According to r²SCAN+rVV10 with HSE06 band edges, orthorhombic Na₂PtO₂(011) on top of rhombohedral CaSnF₆(011̄2) has a ΔE_v (Na₂PtO₂ relative to CaSnF₆) of 5.97 eV and a ΔE_c (Na₂PtO₂ relative to CaSnF₆) of 1.19 eV.

According to r²SCAN+rVV10 with HSE06 band edges, F-43m CuCl(110) on I-42d CuGaS2(110) has a ΔE_v (CuCl relative to CuGaS₂) of 0.0112 eV and a ΔE_c (CuCl relative to CuGaS₂) of 0.191 eV.

At the r²SCAN+rVV10 with HSE06 band edges level, cubic KMnF₃(100) on top of cubic BaSnO₃(100) shows a ΔE_v (KMnF₃ relative to BaSnO₃) of 0.608 eV and a ΔE_c (KMnF₃ relative to BaSnO₃) of 3.10 eV.

At the r²SCAN+rVV10 with HSE06 band edges level, cubic Cu₃NbSe₄(110) on top of hexagonal MoSe₂(0001) shows a ΔE_v (Cu₃NbSe₄ relative to MoSe₂) of 0.475 eV and a ΔE_c (Cu₃NbSe₄ relative to MoSe₂) of 1.22 eV.

At the r²SCAN+rVV10 with HSE06 band edges level, tetragonal Ca₄As₂O(001) on top of cubic InAs(110) shows a ΔE_v (Ca₄As₂O relative to InAs) of 0.0610 eV and a ΔE_c (Ca₄As₂O relative to InAs) of 1.63 eV.

At the r²SCAN+rVV10 with HSE06 band edges level, hexagonal LiO(101̄0) on top of cubic Ge(110) shows a ΔE_v (LiO relative to Ge) of -1.18 eV and a ΔE_c (LiO relative to Ge) of 2.52 eV.

According to r²SCAN+rVV10 with HSE06 band edges, rhombohedral CuInO₂(011̄2) on top of 4H-CdBr₂(0001) [4H polytype] has a ΔE_v (CuInO₂ relative to CdBr₂) of 2.63 eV and a ΔE_c (CuInO₂ relative to CdBr₂) of 0.429 eV.

At the r²SCAN+rVV10 with HSE06 band edges level, tetragonal TlInSe₂(100) on top of rhombohedral KLaTe₂(0001) shows a ΔE_v (TlInSe₂ relative to KLaTe₂) of -1.39 eV and a ΔE_c (TlInSe₂ relative to KLaTe₂) of -2.41 eV.

According to r²SCAN+rVV10 with HSE06 band edges, cubic CdS(110) on top of cubic CdSe(110), lattice match 2 has a ΔE_v (CdS relative to CdSe) of -0.543 eV and a ΔE_c (CdS relative to CdSe) of 0.177 eV.

At the r²SCAN+rVV10 with HSE06 band edges level, cubic AlP(110) on top of cubic Sc₂O₃(110) shows a ΔE_v (AlP relative to Sc₂O₃) of 2.15 eV and a ΔE_c (AlP relative to Sc₂O₃) of -1.27 eV.

At the r²SCAN+rVV10 with HSE06 band edges level, hexagonal BaAgP(101̄0) on top of cubic Si(100), lattice match 2 shows a ΔE_v (BaAgP relative to Si) of 0.357 eV and a ΔE_c (BaAgP relative to Si) of -0.0234 eV.

According to r²SCAN+rVV10 with HSE06 band edges, chalcopyrite ZnSnSb₂(100) on top of monoclinic Lu₂SiO₅(101̄) has a ΔE_v (ZnSnSb₂ relative to Lu₂SiO₅) of 4.06 eV and a ΔE_c (ZnSnSb₂ relative to Lu₂SiO₅) of -2.09 eV.

According to r²SCAN+rVV10 with HSE06 band edges, zircon-type NbBO₄(100) on top of orthorhombic BaPdS₂(110) has a ΔE_v (NbBO₄ relative to BaPdS₂) of -3.40 eV and a ΔE_c (NbBO₄ relative to BaPdS₂) of -0.300 eV.

According to r²SCAN+rVV10 with HSE06 band edges, pyroxene-type BiGaO₃(010) on top of trigonal SiO₂(101̄0) has a ΔE_v (BiGaO₃ relative to SiO₂) of 1.37 eV and a ΔE_c (BiGaO₃ relative to SiO₂) of -3.56 eV.

According to r²SCAN+rVV10 with HSE06 band edges, orthorhombic Al₄CO₄(010) on top of hexagonal WS₂(0001) has a ΔE_v (Al₄CO₄ relative to WS₂) of -2.93 eV and a ΔE_c (Al₄CO₄ relative to WS₂) of 0.774 eV.

At the r²SCAN+rVV10 with HSE06 band edges level, P-43m Cu3TaSe4(100) on Fd-3m Si(110), fit 4 shows a ΔE_v (Cu₃TaSe₄ relative to Si) of -0.915 eV and a ΔE_c (Cu₃TaSe₄ relative to Si) of 0.364 eV.

According to r²SCAN+rVV10 with HSE06 band edges, Fm-3m K2Se(110) on P-4m2 Ga2AsP(112) [zincblende (110)], fit 4 has a ΔE_v (K₂Se relative to Ga₂AsP) of -1.14 eV and a ΔE_c (K₂Se relative to Ga₂AsP) of 0.0586 eV.

At the r²SCAN+rVV10 with HSE06 band edges level, monoclinic Y₂MoO₆(110) on top of tetragonal CuGaS₂(103) shows a ΔE_v (Y₂MoO₆ relative to CuGaS₂) of -2.08 eV and a ΔE_c (Y₂MoO₆ relative to CuGaS₂) of -0.936 eV.

According to r²SCAN+rVV10 with HSE06 band edges, tetragonal HfO₂(101) on top of rhombohedral RbErS₂(0001) (remark: 4f levels left out) has a ΔE_v (HfO₂ relative to RbErS₂) of -5.58 eV and a ΔE_c (HfO₂ relative to RbErS₂) of -2.44 eV.

At the r²SCAN+rVV10 with HSE06 band edges level, cubic BaS(100) on top of tetragonal SnO₂(100) shows a ΔE_v (BaS relative to SnO₂) of 2.38 eV and a ΔE_c (BaS relative to SnO₂) of 2.59 eV.

According to r²SCAN+rVV10 with HSE06 band edges, SnSe(010) (Cmcm) on top of hexagonal MoSe₂(0001) has a ΔE_v (SnSe relative to MoSe₂) of 0.812 eV and a ΔE_c (SnSe relative to MoSe₂) of -0.0998 eV.

At the r²SCAN+rVV10 with HSE06 band edges level, orthorhombic SrHfO₃(010) on top of cubic SrTiO₃(100) shows a ΔE_v (SrHfO₃ relative to SrTiO₃) of -0.417 eV and a ΔE_c (SrHfO₃ relative to SrTiO₃) of 1.99 eV.

At the r²SCAN+rVV10 with HSE06 band edges level, F-43m AlP(110) on Fm-3m K2Pt(110) shows a ΔE_v (AlP relative to K₂Pt) of 0.00978 eV and a ΔE_c (AlP relative to K₂Pt) of 0.450 eV.

According to r²SCAN+rVV10 with HSE06 band edges, wolframite InNbO₄(110) on top of cubic LiCl(100), lattice match 2 has a ΔE_v (InNbO₄ relative to LiCl) of -0.893 eV and a ΔE_c (InNbO₄ relative to LiCl) of -3.92 eV.

According to r²SCAN+rVV10 with HSE06 band edges, tetragonal AlInAs₂(100) [zincblende (110)] on top of orthorhombic Ba₂ZnAs₂(110), lattice match 2 has a ΔE_v (AlInAs₂ relative to Ba₂ZnAs₂) of -0.788 eV and a ΔE_c (AlInAs₂ relative to Ba₂ZnAs₂) of -0.507 eV.

At the r²SCAN+rVV10 with HSE06 band edges level, monoclinic Ag₂SiS₃(001) on top of cubic CaS(100) shows a ΔE_v (Ag₂SiS₃ relative to CaS) of 0.683 eV and a ΔE_c (Ag₂SiS₃ relative to CaS) of -0.205 eV.

At the r²SCAN+rVV10 with HSE06 band edges level, C2/m BaBiO3(20-1) on 6H SiC(0001)A, fit 4 shows a ΔE_v (BaBiO₃ relative to SiC) of 0.544 eV and a ΔE_c (BaBiO₃ relative to SiC) of -1.78 eV.

At the r²SCAN+rVV10 with HSE06 band edges level, tetragonal SnO₂(100) on top of cubic CsPbCl₃(110) shows a ΔE_v (SnO₂ relative to CsPbCl₃) of -2.72 eV and a ΔE_c (SnO₂ relative to CsPbCl₃) of -1.42 eV.

At the r²SCAN+rVV10 with HSE06 band edges level, cubic PbS(100) on top of anti-Ruddlesden–Popper Ca₄Bi₂O(001) shows a ΔE_v (PbS relative to Ca₄Bi₂O) of -0.894 eV and a ΔE_c (PbS relative to Ca₄Bi₂O) of -1.37 eV.

According to r²SCAN+rVV10 with HSE06 band edges, monoclinic Cu₂SnS₃(010) on top of cubic AlAs(100) has a ΔE_v (Cu₂SnS₃ relative to AlAs) of 0.468 eV and a ΔE_c (Cu₂SnS₃ relative to AlAs) of -0.910 eV.

At the r²SCAN+rVV10 with HSE06 band edges level, P-3m1 CaZn2As2(0001) on F-43m BN(110) shows a ΔE_v (CaZn₂As₂ relative to BN) of 3.49 eV and a ΔE_c (CaZn₂As₂ relative to BN) of -1.08 eV.

According to r²SCAN+rVV10 with HSE06 band edges, Imma Zn2SnO4(100) [spinel (110)] on P21/m HfSe3(10-1) has a ΔE_v (Zn₂SnO₄ relative to HfSe₃) of -2.66 eV and a ΔE_c (Zn₂SnO₄ relative to HfSe₃) of -0.671 eV.